1. monoclinic gallium(III) oxide, In–Ca defect pair (InGa–CaGa), charge 0, spin 1/2, on the Ga site with 6 O at a mean 2.00 Å and the Ga site with 6 O at a mean 2.00 Å, about C1 symmetry, nucleus: Ca with 6 O at 2.14 to 2.32 Å, part of the defect, 2.32 Å from the atom with the most spin: HSE06 (remark: the isotropic part lacks core polarization) smallest principal ⁴³Ca hyperfine interaction constant by absolute value 1.32 MHz, Ca-43 hyperfine principal value with the intermediate modulus 2.59 MHz, largest principal ⁴³Ca hyperfine interaction constant by absolute value 2.68 MHz